crystal	case	functional	remark	initial-state ΔBE(O 1s) vs. the O mean in the defect-free film [eV]	initial-state O 1s core-level shift (CLS) from the same atom's binding energy in the pristine structure [eV]
amorphous InGaZnO4 quenched at 270 K/ps	O atom (bonded to 1 In, 2 Ga and 1 Zn; to 1 In, 1 Ga and 1 Zn without the defect; 3.07 Å from the defect) at an O vacancy (charge +2; the missing O was bonded to 1 In, 1 Ga and 2 Zn; nearest metals Zn at 1.6 Å, In at 2.3 Å, Zn at 2.3 Å, Ga at 2.7 Å and In at 3.4 Å)	r2SCAN	not checked against measurements; a learned potential made the glass; without the cell's charged background, about 0.2 eV higher per unit of positive charge; with the core hole its sign may differ	0.35	0.13